Simulation summary

According to DFT (r2SCAN), a (311) slab of Ni2SiO4 (space group Fd-3m, no. 227) has a surface energy of 1.90 J/m².
At the DFT (r2SCAN) level, AlSb3O6 (space group Cmc21) shows an energy of formation of -1.72 eV per atom.